Calculated properties

Ir2NbHf (P4/mmm) was studied in DFT-r2SCAN, where its hafnium 5d density of states at the Fermi energy per eV per hafnium atom equals 0.82, its niobium 4d density of states at the Fermi energy per eV per niobium atom equals 1.01 and its iridium 5d density of states at the Fermi energy per eV per iridium atom equals 0.38.